Calculated properties

1. AgAl3As2Te2 (space group P-4m2), +1.6% biaxial strain parallel to (100): r2SCAN (remark: doubtful) static dielectric constant 10